| Crystal | Space group | Case | Functional | Remark | Angle of the motion from the c axis (for the defect's C) [degrees] |
|---|---|---|---|---|---|
| 4H-carborundum | No. 186 | Mg at the Si position next to interstitial C (Mg_Si–C_i), 4H polytype, charge -2, Cs symmetry, local vibrational mode: the 2nd highest of 3, mainly a stretch of Si-C | DFT (r2SCAN) | may lie within the host's longitudinal optical band | 54 |